crystal & symmetry & case & functional & remark & result & observed \\
\hline
TaNi2 & Immm & - & GGA-PBEsol & - & incompressibility 235 GPa & - \\
ScVB$_4$ & P6/mmm & - & GGA-PBEsol & - & c$_{33}$ 442.9 GPa; c$_{44}$ 248.3 GPa; unscreened plasma energy averaged over polarisation directions 3.833 eV; basal-plane Drude plasma energy ħω_p 4.247 eV; Drude plasma energy ħω_p along the c axis 2.827 eV; bulk resistivity × MFP, directional mean 16.84 10⁻¹⁶ Ω m² & - \\
KN3 & P4/mmm & - & PET-OMat-S (machine-learned potential) & - & incompressibility 19 GPa & KN3 (I4/mcm): bulk modulus 18.6 GPa \\
ZnMoO$_4$ & P2$_1$/c & - & r²SCAN & - & length of lattice vector a 6.011 Å; b 10.24 Å; mean NN distance 1.785 Å; lattice angle β of the conventional cell 120.4 deg; shortest bond length from Mo to its first coordination sphere 1.760 Å; maximum distance from Mo to its first-shell neighbors 1.761 Å & - \\
B$_3$PAsSb & Cm & -0.8% uniaxial deformation along [100] & GLLB-SC & - & computed direct gap E$_g$,dir 1.423 eV & - \\
VNbN2 & Pmm2 & on the lattice of TaNbN2 & WC & - & N(E) within ~0.2 eV of E$_F$ 0.151 states/eV per atom; mean carrier speed at the Fermi energy 2.288 10⁵ m/s & - \\
Hg3SSe2 & Cc & - & r²SCAN & - & volume 28 Å³ per atom & - \\
SrBi$_2$TiO$_6$ & R3 & external pressure of 4 GPa & HSE & - & computed direct gap E$_g$,dir 3.995 eV & - \\
CaMnSi$_2$O$_6$ & R$\bar{3}$ & -3% uniaxial deformation along [11$\bar{2}$0] & DFT-LDA & - & magnetic moment per atom 0.5 Bohr magnetons per atom & - \\
Ga$_5$P$_4$As & Imm2 & - & r2SCAN+D3(BJ) & - & volume 20 Å³ per atom & - \\
PtRh$_4$Au$_4$ & I4/mmm & - & DFT-LDA & - & spin polarization near E$_F$ -6.92 %; largest single-site spin moment (m$_{max}$) 0.422 μ_B & - \\
epsilon-Ti$_2$N & - & +1.5% axial strain along [110] at fixed cross-section & GGA-PBEsol & without LO-TO splitting & highest optical phonon frequency at Γ 650 cm⁻¹ & - \\